First-principles data

AgAlCu2Sc4 (space group R-3m, No. 166) was studied in r²SCAN, where its mean Bader effective charge Q_B of Sc equals 1.47 e, its mean Bader effective charge Q_B of Cu equals -1.43 e, its mean Bader effective charge Q_B of Ag equals -1.73 e and its mean Bader effective charge Q_B of Al equals -1.29 e.
IrNi2Sn4 (space group R-3m, No. 166) was studied in r²SCAN, where its ε_1 at 633 nm equals 3.6 and its imaginary part of the dielectric function at 633 nm equals 18.
Ag2GeTe3 (space group Cc, No. 9) was studied in r2SCAN+rVV10, where its m* of holes at 4° from the normal to (001) equals 0.19 m_0, its b-axis hole mass m_h,b equals 0.87 m_0 and its m_h* (4° from a) equals 1.5 m_0.
Within r2SCAN+U, CsCr3O8 (space group Pnma) is found to have a maximum integrated spin magnetization within an atomic sphere of 2.31 μ_B and an E(best non-AM order) − E(best AM order) of -6.9 meV per magnetic atom.
Within HSE, AgCaF4 (space group I4/mcm, No. 140) is found to have a computed band gap of 3.2 eV.
Within r2SCAN+U+rVV10, Na6FeBr6Cl2 (space group Fm-3m) is found to have an energy above the convex hull of 14 meV per atom and a ρ of 3.24 g/cm3.
Within r²SCAN, Pt3YZn2 (space group P6/mmm, No. 191) is found to have a bare conduction-electron plasma energy E_p of 5.00 eV, a minimum unscreened plasma energy over polarizations of 3.73 eV, a lowest plasmon energy of 12.58 eV, a plasmonic quality factor −ε_1/ε_2 at 633 nm of 0.03, a percentage of solar radiation absorbed by an opaque slab of 36 % and a daylight transmittance of a 10 nm film of 22 %.
Ge3IrYb (space group I4mm, No. 107) was studied in r²SCAN, where its 400–700 nm absorption cross section per volume of a sphere in water in the small-particle limit equals 15 μm²/μm³ and its 700–1350 nm absorption cross section per volume of a sphere in water in the small-particle limit equals 4.8 μm²/μm³.
Within r2SCAN+rVV10, I3Zr (space group P63/mcm, No. 193) is found to have an imaginary part of the dielectric constant due to interband transitions at 3 eV of 4.2 and an imaginary part of the dielectric constant due to interband transitions at 5 eV of 3.8.
CoGa3La3 (space group C2/m, No. 12) was studied in r²SCAN, where its number of 4s electrons per gallium atom in filled states equals 1.2, its Ga 4s-band center vs. E_F (occupied states) equals -6.14 eV, its number of 4p electrons per gallium atom in filled states equals 2.2 and its Ga 4p-band center vs. E_F (occupied states) equals -1.78 eV.
IrLa3 (space group Cmcm, No. 63) was studied in r²SCAN, where its saturation magnetization equals 0.021 T and its Fermi-level spin polarization equals 4 %.
CrO6PuZn (space group P-31c, No. 163) was studied in HSE, where its computed min. direct gap equals 1.75 eV.
Within r²SCAN, C2CeLiN4 (space group P21/m, No. 11) is found to have a m*_DOS (electrons) of 24 m_0, a 300 K effective density of conduction-band states N_C of 3e+21 per cm³, a gap to the next-higher conduction band in the same spin channel of 0.00 eV, a m*_DOS,h of 24 m_0, an effective density of states in the valence band at 300 K of 2.9e+21 per cm³ and a ΔE to next VB (same spin) of 0.02 eV.
Within r2SCAN+rVV10, RbSn3As3 (space group Pnma) is found to have a splitting of the top two valence bands of 0.17 eV.
Within HSE, CdGeO3 (space group C2/c, No. 15) is found to have a computed band gap of 3.3 eV.
CeCl6CsPd (space group C2, No. 5) was studied in r2SCAN+U, where its ⟨V_Bader⟩(Cs) equals 39.1 Å³, its ⟨V_Bader⟩(Ce) equals 20.7 Å³, its ⟨V_Bader⟩(Pd) equals 18.2 Å³ and its ⟨V_Bader⟩(Cl) equals 32.6 Å³.
Cl8CsGe2Y (space group P-1, No. 2) was studied in r2SCAN+rVV10 shifted to the HSE06 gap, where its static index of refraction (electronic only) equals 1.83, its optical permittivity ε_opt equals 3.37, its n at 589 nm equals 1.88, its static electronic birefringence equals 0.091, its refractive-index anisotropy at 589 nm equals 0.104 and its Abbe number equals 24.
Within r2SCAN shifted to the HSE06 gap, O9PdV3 (space group C2/c, No. 15) is found to have a static index of refraction (electronic only) of 2.33, an optical permittivity ε_opt of 5.43, a n at 589 nm of 2.86, a static electronic birefringence of 0.191, a refractive-index anisotropy at 589 nm of 0.665 and a direct absorption onset at α = 1 μm⁻¹ of 1.72 eV.
Within r²SCAN, Ag2Au9Sb (space group P4/mmm, No. 123) is found to have an imaginary part of the dielectric constant due to interband transitions at 0.5 eV of 166, an imaginary part of the dielectric constant due to interband transitions at 0.75 eV of 72, an imaginary part of the dielectric constant due to interband transitions at 1 eV of 40, an imaginary part of the dielectric constant due to interband transitions at 1.25 eV of 23, an imaginary part of the dielectric constant due to interband transitions at 1.5 eV of 17 and an imaginary part of the dielectric constant due to interband transitions at 2 eV of 9.6.
F8Hg2Na (space group C2/m, No. 12) was studied in HSE, where its computed band gap equals 0.0 eV.
Pd5P2 (space group C2/c) was studied in r²SCAN, where its imaginary part of the dielectric constant due to interband transitions at 3 eV equals 9.7 and its imaginary part of the dielectric constant due to interband transitions at 5 eV equals 7.3.
Within r²SCAN, N3W2 (space group P31, No. 144) is found to have a DOS(E_F) of 0.028 per eV per atom.
Within r²SCAN, Au6La2Sn (space group P-3m1, No. 164) is found to have a resistivity × MFP, worst axis of 29.1 ×10⁻¹⁶ Ω m².
AlMnV6 (space group Amm2, No. 38) was studied in r²SCAN, where its mean Bader effective charge Q_B of V equals 0.19 e, its mean Bader effective charge Q_B of Mn equals -0.91 e and its mean Bader effective charge Q_B of Al equals -0.24 e.
Pt3Rh8 (space group C2/m, No. 12) was studied in r²SCAN, where its closest Rh–Pt contact distance equals 2.69 Å and its first-neighbor distance r(Rh–Rh) equals 2.69 Å.
AlInO6Ru (space group P-31c, No. 163) was studied in r²SCAN (remark: metallic, and in good metals electrons carry most of the heat), where its bulk-to-shear modulus ratio equals 2.17, its longitudinal sound velocity equals 7.13 km/s, its transverse acoustic velocity equals 3.81 km/s, its average sound velocity equals 4.26 km/s, its Debye temperature θ_D equals 573 K and its amorphous limit of the lattice thermal conductivity equals 1.7 W m⁻¹ K⁻¹.
Within r2SCAN+U, Ga2CrMoO6 (space group C2/c) is found to have a magnitude of the Cr quadrupole coupling constant of 7.18 MHz, a highest nuclear quadrupole resonance frequency of chromium of 3.64 MHz, a zz component of the Mo electric-field-gradient tensor in its principal axis system of -3.40 ×10²¹ V/m², an asymmetry parameter η of the Mo EFG tensor of 0.27, a magnitude of the Mo quadrupole coupling constant of 1.81 MHz and a highest nuclear quadrupole resonance frequency of molybdenum of 0.535 MHz.
B2CaO6Zr (space group R-3, No. 148) was studied in r²SCAN, where its mean Bader effective charge Q_B of Ca equals 1.67 e, its mean Bader effective charge Q_B of Zr equals 2.77 e, its mean Bader effective charge Q_B of B equals 2.42 e and its mean Bader effective charge Q_B of O equals -1.55 e.
Within r2SCAN+rVV10 shifted to the HSE06 gap, Ba2GaOSb (space group P21/m, No. 11) is found to have a static index of refraction (electronic only) of 3.20, an optical permittivity ε_opt of 10.2, a n at 589 nm of 3.54, a static electronic birefringence of 0.589, a refractive-index anisotropy at 589 nm of 1.379 and a direct absorption onset at α = 1 μm⁻¹ of 0.70 eV.
Within r²SCAN, AsSc3Te2 (space group C2/c, No. 15) is found to have a zz component of the As electric-field-gradient tensor in its principal axis system of -2.06 ×10²¹ V/m², an asymmetry parameter η of the As EFG tensor of 0.34, a magnitude of the As quadrupole coupling constant of 15.5 MHz and a highest nuclear quadrupole resonance frequency of arsenic of 7.88 MHz.
F6MgRuTl (space group Cm, No. 8) was studied in r²SCAN, where its number of 2p electrons per fluorine atom in filled states equals 5.7 and its barycentre of the filled part of the F 2p band referenced to the valence band edge E_v equals -5.39 eV.
Within r2SCAN+rVV10, C10H26O6P2Sn (space group P-1, No. 2) is found to have a C11 of 26.7 GPa, a C12 of 9.7 GPa, a C13 of 2.6 GPa, a C22 of 19.6 GPa, a C23 of 5.9 GPa and a C33 of 23.1 GPa.